{"formula": "Br2 Cl1 Cr1", "case": "nanosheet", "xc": "PET-OMat-S (machine-learned potential)", "formation enthalpy [eV per atom]": -1.1}
{"formula": "Cd2 S2 Se1 Zn1", "sg": "I-4m2", "case": "Va_Cd⁰ center, 30-atom cell, from the pure elements", "xc": "MS2", "remark": "doubtful: it includes the strain energy of another functional's geometry", "E_form [eV]": 3.0}
{"formula": "Ge1 Si1 Ta1 Ti1", "sg": "Pmn21", "case": "(100) facet, 3.5 Å film", "xc": "PBE", "vacuum work function [eV]": 4.0}
{"formula": "As1 Ga1 In1 P1", "sg": "R3m", "case": "(11-20) facet, 8.1 Å film", "xc": "WC", "conduction band minimum below the vacuum level [eV]": 3.8}